Computed values

ordered AuInSe0.5S1.5 (space group C2, no. 5); r2SCAN meta-GGA; ⟨d_NN⟩ (Au site, 4-fold coordination): 2.709 Å